Formula, Space group, System, Theory, Remark, Result
orthorhombic PdNbSi(010) surface, Pnma, d_slab = 9.4 Å, rMS-RPBEl, -, average DOS within approximately ±0.2 eV of the Fermi level 0.725 states/eV per atom
monoclinic Ga5InTe3Se3, Cm, "two-dimensional (2D) nanosheet, 1-layer-thick film", r2SCAN+D3(BJ)+SOC, doubtful, ionisation energy 5.27 eV
trigonal ordered In0.75Al0.25Sb, P3m1, -, r²SCAN, -, "computed direct gap Eg,dir 0.416 eV"
rhombohedral perovskite AlLaO3, -, "tungsten incorporated on the aluminum sublattice, 1 out of 8", HSE12s, "doubtful: differences from other cells or methods may come from unequal k-meshes, smearings or other settings", largest local spin magnetic moment μ_spin 1.549 μB
pyrite-type PbO2, -, "iridium incorporated on the lead sublattice, 1 out of 8", vdW-DF-C09, "doubtful: the moment doesn't fit the electron count, so bands are partly filled on this k-mesh", total spin moment ms of the cell 1.446 μB; largest local spin magnetic moment μ_spin 0.719 μB
cubic BiNb6Sb, Pm-3, -, r²SCAN, -, average DOS within approximately ±0.4 eV of the Fermi level 0.586 states/eV per atom; mixing energy relative to Nb3Bi and Nb3Sb in the Pm-3n structure 3.033 meV atom⁻¹
hexagonal Bi3Sr5, P63/mcm, "barium incorporated on the strontium sublattice (3-fold site), 1 out of 20", HSE, -, average DOS within approximately ±0.4 eV of the Fermi level 0.237 states/eV per atom
orthorhombic Zn5FeSc6(001) surface, Immm, d_slab = 13.7 Å, r²SCAN, -, mean nearest-neighbor separation 2.762 Å; vertical distance between the film's topmost and bottommost nuclei 11.42 Å; min. internuclear distance 2.631 Å
rhombohedral BiAg6AsO8, R3, -, r²SCAN, doubtful: two programs disagree under PBEsol, average distance from As to its 4 nearest neighbors 1.725 Å
orthorhombic RuLiO3, Pnma, -, PBEsol+DMFT, -, largest local d moment surviving at long times in the paramagnet 0.921 μB; largest instantaneous d-shell moment m_inst 1.885 μB; effective mass enhancement 2.071
monoclinic ordered Hf0.25Zr0.25Ti0.5SSe, C2/m, -, BEEF-vdW, doubtful: it includes the strain energy of another functional's geometry, mixing energy relative to HfTiS2Se2 and ZrTiS2Se2 in the P-3m1 structure 0.257 meV atom⁻¹
tetragonal In4CuIr, P4/mmm, "neutral indium-on-copper antisite, 24-atom supercell", r2SCAN+rVV10, -, average DOS within approximately ±0.4 eV of the Fermi level 0.396 states/eV per atom
Nb2ZnAl3, P63/mmc, "(10-10) surface, 13.3 Å film", GGA-PBEsol, -, average DOS within approximately ±0.2 eV of the Fermi level 0.531 states/eV per atom
orthorhombic PdSe2, -, "rhenium incorporated on the palladium sublattice, 1 out of 8", MS1, doubtful: it includes the strain energy of another functional's geometry, energy of substitution 0.51 eV
rhombohedral ordered InP0.6As0.4(11-20) surface, R-3m, d_slab = 5.8 Å, BEEF-vdW, -, average DOS within approximately ±0.2 eV of the Fermi level 0.513 states/eV per atom
ZrPt2S2Te4, P3m1, "neutral Zr-on-Pt antisite (next to 6 Te), 36-atom cell", MS0, -, average DOS within approximately ±0.4 eV of the Fermi level 0.318 states/eV per atom
monoclinic Ag5Pt2(100) surface, C2/m, d_slab = 8.9 Å, r2SCAN+rVV10, doubtful: it includes the strain energy of another functional's geometry, surface energy σ 1.91 J m⁻²
monoclinic MnCl4, P2/c, "neutral chlorine-site vacancy (1-fold site), 30-atom supercell", mBEEF, -, total spin moment ms of the cell 19 μB; largest local spin magnetic moment μ_spin 3.753 μB
ScCoH3, Cmcm, -, DFT-LDA, -, average DOS within approximately ±0.2 eV of the Fermi level 0.233 states/eV per atom
triclinic ordered In0.5Al0.5Se(100) surface, P-1, d_slab = 4.9 Å, r²SCAN, -, ionisation energy 5.32 eV
tetragonal SnAg2Au, I-4m2, -, r²SCAN, -, average DOS within approximately ±0.2 eV of the Fermi level 0.209 states/eV per atom; Fermi-surface average of vF 10.70 10⁵ m/s
triclinic Sb2SnTe3Se2, P1, -, MS-B86bl, -, computed band gap 1.16 eV
trigonal Zn2YbAs2, P-3m1, -, r2SCAN+SOC, doubtful: it includes the strain energy of another functional's geometry, ΔHf -0.79 eV/atom
hexagonal Ga3NiRu2Zr3, P-62m, -, r²SCAN, -, ΔHf -0.67 eV/atom
monoclinic LiH3SO, C2/m, -, PBEsol+D3, -, effective mass of electrons 0.51 m_e
Y7In2Se3, C2/m, -, r²SCAN, -, calculated density 5.529 g/cm³; mean nearest-neighbor separation 2.927 Å; lattice constant a 6.665 Å; lattice parameter b 11.54 Å; c-axis lattice parameter 8.792 Å; β (conventional cell) 104.6 degrees
hexagonal Al3IrHf2, P63/mmc, "platinum incorporated on the iridium sublattice, 1 out of 6", r2SCAN+rVV10, doubtful: it includes the strain energy of another functional's geometry, energy of substitution -0.21 eV
BaSr2Zn, P4mm, -, PET-OMAD-S (machine-learned potential), -, ΔHf -0.07 eV/atom
orthorhombic CuNb2Si2(100) surface, Immm, d_slab = 3.7 Å, HSE, doubtful: it includes the strain energy of another functional's geometry, surface energy σ 2.41 J m⁻²
InTi2N MAX phase, -, "gallium incorporated on the indium sublattice, 1 out of 8", HSE, -, energy of substitution -0.44 eV
IrPtSi, F-43m, "neutral Pt vacancy, 48-atom cell, from the pure elements", SCAN+rVV10, doubtful, defect formation enthalpy ΔHf 3.43 eV
cubic Co4VHf, F-43m, "neutral vanadium-site vacancy, 24-atom supercell", r²SCAN, doubtful, total spin moment ms of the cell 27.46 μB